| Crystal | Symmetry | Theory | Result |
|---|---|---|---|
| Y-Ir compound Y3Ir2 | P-3m1 | r2SCAN meta-GGA | ε2 at 0.5 eV excluding the intraband (Drude) term 47; ε2 at 0.75 eV excluding the intraband (Drude) term 27; ε2 at 1 eV excluding the intraband (Drude) term 18; ε2 at 1.25 eV excluding the intraband (Drude) term 10; ε2 at 1.5 eV excluding the intraband (Drude) term 9.5; ε2 at 2 eV excluding the intraband (Drude) term 20 |
| magnesium platinum gallium boride Mg2Pt5GaB2 | P4/mbm | r2SCAN meta-GGA | ε2 at 0.5 eV excluding the intraband (Drude) term 72; ε2 at 0.75 eV excluding the intraband (Drude) term 53; ε2 at 1 eV excluding the intraband (Drude) term 30; ε2 at 1.25 eV excluding the intraband (Drude) term 21; ε2 at 1.5 eV excluding the intraband (Drude) term 18; ε2 at 2 eV excluding the intraband (Drude) term 19 |
| La-Mg-Zn-Sn compound LaMg2Zn2Sn2 | R-3m | r2SCAN meta-GGA | ε2 at 0.5 eV excluding the intraband (Drude) term 37; ε2 at 0.75 eV excluding the intraband (Drude) term 27; ε2 at 1 eV excluding the intraband (Drude) term 30; ε2 at 1.25 eV excluding the intraband (Drude) term 34; ε2 at 1.5 eV excluding the intraband (Drude) term 27; ε2 at 2 eV excluding the intraband (Drude) term 27 |
| Au-Zn-Sn compound Au6Zn8Sn | R-3 | r2SCAN meta-GGA | ε2 at 3 eV excluding the intraband (Drude) term 12; ε2 at 5 eV excluding the intraband (Drude) term 3.8 |
| strontium gallium silicide Sr3Ga4Si2 | C2/m | r2SCAN meta-GGA | ε2 at 3 eV excluding the intraband (Drude) term 15; ε2 at 5 eV excluding the intraband (Drude) term 6.7 |
| PdZn3 | I4/mmm | r2SCAN meta-GGA | ε2 at 0.5 eV excluding the intraband (Drude) term 34; ε2 at 0.75 eV excluding the intraband (Drude) term 40; ε2 at 1 eV excluding the intraband (Drude) term 22; ε2 at 1.25 eV excluding the intraband (Drude) term 21; ε2 at 1.5 eV excluding the intraband (Drude) term 19; ε2 at 2 eV excluding the intraband (Drude) term 16 |
| Y3Mg3AgGa2 | P-62m | r2SCAN meta-GGA | ε2 at 3 eV excluding the intraband (Drude) term 9.1; ε2 at 5 eV excluding the intraband (Drude) term 6.7 |
| ThCoGa4 | Cmcm | r2SCAN meta-GGA | ε2 at 0.5 eV excluding the intraband (Drude) term 63; ε2 at 0.75 eV excluding the intraband (Drude) term 46; ε2 at 1 eV excluding the intraband (Drude) term 44; ε2 at 1.25 eV excluding the intraband (Drude) term 40; ε2 at 1.5 eV excluding the intraband (Drude) term 31; ε2 at 2 eV excluding the intraband (Drude) term 29 |
| Ca8Cu2In | C2/m | r2SCAN meta-GGA | ε2 at 3 eV excluding the intraband (Drude) term 3.6; ε2 at 5 eV excluding the intraband (Drude) term 3.2 |
| Pt-Tl-Sn compound Pt2TlSn | Pmmn | r2SCAN meta-GGA | ε2 at 0.5 eV excluding the intraband (Drude) term 54; ε2 at 0.75 eV excluding the intraband (Drude) term 23; ε2 at 1 eV excluding the intraband (Drude) term 16; ε2 at 1.25 eV excluding the intraband (Drude) term 17; ε2 at 1.5 eV excluding the intraband (Drude) term 20; ε2 at 2 eV excluding the intraband (Drude) term 15 |
| niobium aluminum arsenide Nb5AlAs2 | I4/mcm | r2SCAN meta-GGA | ε2 at 3 eV excluding the intraband (Drude) term 17; ε2 at 5 eV excluding the intraband (Drude) term 11 |
| Ba5FGe3 | I4/mcm | r2SCAN meta-GGA | ε2 at 0.5 eV excluding the intraband (Drude) term 3.6; ε2 at 0.75 eV excluding the intraband (Drude) term 2.3; ε2 at 1 eV excluding the intraband (Drude) term 1.7; ε2 at 1.25 eV excluding the intraband (Drude) term 6.3; ε2 at 1.5 eV excluding the intraband (Drude) term 14; ε2 at 2 eV excluding the intraband (Drude) term 15 |
| HfTi2C3 | Immm | r2SCAN meta-GGA | ε2 at 0.5 eV excluding the intraband (Drude) term 32; ε2 at 0.75 eV excluding the intraband (Drude) term 32; ε2 at 1 eV excluding the intraband (Drude) term 26; ε2 at 1.25 eV excluding the intraband (Drude) term 21; ε2 at 1.5 eV excluding the intraband (Drude) term 18; ε2 at 2 eV excluding the intraband (Drude) term 16 |
| Mg-Cu-Sn compound MgCuSn | P-62m | r2SCAN meta-GGA | ε2 at 0.5 eV excluding the intraband (Drude) term 70; ε2 at 0.75 eV excluding the intraband (Drude) term 82; ε2 at 1 eV excluding the intraband (Drude) term 38; ε2 at 1.25 eV excluding the intraband (Drude) term 27; ε2 at 1.5 eV excluding the intraband (Drude) term 25; ε2 at 2 eV excluding the intraband (Drude) term 21 |
| AsCTiV | P-3m1 | r2SCAN meta-GGA | ε2 at 0.5 eV excluding the intraband (Drude) term 70; ε2 at 0.75 eV excluding the intraband (Drude) term 57; ε2 at 1 eV excluding the intraband (Drude) term 41; ε2 at 1.25 eV excluding the intraband (Drude) term 36; ε2 at 1.5 eV excluding the intraband (Drude) term 31; ε2 at 2 eV excluding the intraband (Drude) term 19 |
| HfAgGe | I4/mmm | r2SCAN meta-GGA | ε2 at 0.5 eV excluding the intraband (Drude) term 29; ε2 at 0.75 eV excluding the intraband (Drude) term 28; ε2 at 1 eV excluding the intraband (Drude) term 23; ε2 at 1.25 eV excluding the intraband (Drude) term 20; ε2 at 1.5 eV excluding the intraband (Drude) term 18; ε2 at 2 eV excluding the intraband (Drude) term 19 |
| ordered YPt2Ge0.5Si1.5 | P-4m2 | r2SCAN meta-GGA | ε2 at 3 eV excluding the intraband (Drude) term 11; ε2 at 5 eV excluding the intraband (Drude) term 8.2 |
| mercury tin hydride Hg3SnH4 | P-1 | r2SCAN meta-GGA | ε2 at 3 eV excluding the intraband (Drude) term 6.0; ε2 at 5 eV excluding the intraband (Drude) term 2.2 |
| Sc2PdGa3 | Fmmm | r2SCAN meta-GGA | ε2 at 3 eV excluding the intraband (Drude) term 15; ε2 at 5 eV excluding the intraband (Drude) term 11 |
| Ta-V-Ru compound Ta3VRu2 | Cmmm | r2SCAN meta-GGA | ε2 at 0.5 eV excluding the intraband (Drude) term 74; ε2 at 0.75 eV excluding the intraband (Drude) term 56; ε2 at 1 eV excluding the intraband (Drude) term 51; ε2 at 1.25 eV excluding the intraband (Drude) term 46; ε2 at 1.5 eV excluding the intraband (Drude) term 43; ε2 at 2 eV excluding the intraband (Drude) term 33 |
| manganese chromium sulfide MnCrS4 | P2/m | r2SCAN+rVV10 | ε2 at 3 eV excluding the intraband (Drude) term 11; ε2 at 5 eV excluding the intraband (Drude) term 7.0 |
| Ca-Pt-Ga compound Ca3Pt3Ga8 | C2/m | r2SCAN meta-GGA | ε2 at 0.5 eV excluding the intraband (Drude) term 70; ε2 at 0.75 eV excluding the intraband (Drude) term 56; ε2 at 1 eV excluding the intraband (Drude) term 44; ε2 at 1.25 eV excluding the intraband (Drude) term 40; ε2 at 1.5 eV excluding the intraband (Drude) term 31; ε2 at 2 eV excluding the intraband (Drude) term 23 |
| Ho-Ir compound Ho5Ir3 | P6_3/mcm | r2SCAN meta-GGA | ε2 at 0.5 eV excluding the intraband (Drude) term 61; ε2 at 0.75 eV excluding the intraband (Drude) term 48; ε2 at 1 eV excluding the intraband (Drude) term 42; ε2 at 1.25 eV excluding the intraband (Drude) term 41; ε2 at 1.5 eV excluding the intraband (Drude) term 32; ε2 at 2 eV excluding the intraband (Drude) term 22 |
| Ag-Au-In compound Ag4Au3In | Immm | r2SCAN meta-GGA | ε2 at 0.5 eV excluding the intraband (Drude) term 128; ε2 at 0.75 eV excluding the intraband (Drude) term 62; ε2 at 1 eV excluding the intraband (Drude) term 24; ε2 at 1.25 eV excluding the intraband (Drude) term 17; ε2 at 1.5 eV excluding the intraband (Drude) term 8.4; ε2 at 2 eV excluding the intraband (Drude) term 4.6 |
| calcium gold indium germanide Ca2Au4InGe3 | P-4m2 | r2SCAN meta-GGA | ε2 at 0.5 eV excluding the intraband (Drude) term 66; ε2 at 0.75 eV excluding the intraband (Drude) term 37; ε2 at 1 eV excluding the intraband (Drude) term 21; ε2 at 1.25 eV excluding the intraband (Drude) term 16; ε2 at 1.5 eV excluding the intraband (Drude) term 15; ε2 at 2 eV excluding the intraband (Drude) term 11 |
| Pd-Au-Bi compound Pd3AuBi | P2_1/m | r2SCAN meta-GGA | ε2 at 3 eV excluding the intraband (Drude) term 12; ε2 at 5 eV excluding the intraband (Drude) term 6.2 |
| Pd-Zn-Bi compound Pd15Zn4Bi | P4/mmm | r2SCAN meta-GGA | ε2 at 0.5 eV excluding the intraband (Drude) term 130; ε2 at 0.75 eV excluding the intraband (Drude) term 73; ε2 at 1 eV excluding the intraband (Drude) term 38; ε2 at 1.25 eV excluding the intraband (Drude) term 28; ε2 at 1.5 eV excluding the intraband (Drude) term 24; ε2 at 2 eV excluding the intraband (Drude) term 23 |
| Fe-Cu-Al compound FeCuAl2 | Fm-3m | r2SCAN meta-GGA | ε2 at 3 eV excluding the intraband (Drude) term 14; ε2 at 5 eV excluding the intraband (Drude) term 8.4 |
| yttrium nickel silicide YNi5Si2 | Immm | r2SCAN meta-GGA | ε2 at 0.5 eV excluding the intraband (Drude) term 70; ε2 at 0.75 eV excluding the intraband (Drude) term 63; ε2 at 1 eV excluding the intraband (Drude) term 42; ε2 at 1.25 eV excluding the intraband (Drude) term 37; ε2 at 1.5 eV excluding the intraband (Drude) term 29; ε2 at 2 eV excluding the intraband (Drude) term 17 |
| erbium rhenium boride ErReB4 | Pbam | r2SCAN meta-GGA | ε2 at 0.5 eV excluding the intraband (Drude) term 55; ε2 at 0.75 eV excluding the intraband (Drude) term 20; ε2 at 1 eV excluding the intraband (Drude) term 11; ε2 at 1.25 eV excluding the intraband (Drude) term 16; ε2 at 1.5 eV excluding the intraband (Drude) term 17; ε2 at 2 eV excluding the intraband (Drude) term 15 |
| Ta-Nb-W compound Ta5NbW6 | Immm | r2SCAN meta-GGA | ε2 at 3 eV excluding the intraband (Drude) term 18; ε2 at 5 eV excluding the intraband (Drude) term 22 |
| erbium cobalt germanide ErCo6Ge6 | P6/mmm | r2SCAN meta-GGA | ε2 at 0.5 eV excluding the intraband (Drude) term 69; ε2 at 0.75 eV excluding the intraband (Drude) term 54; ε2 at 1 eV excluding the intraband (Drude) term 39; ε2 at 1.25 eV excluding the intraband (Drude) term 29; ε2 at 1.5 eV excluding the intraband (Drude) term 24; ε2 at 2 eV excluding the intraband (Drude) term 16 |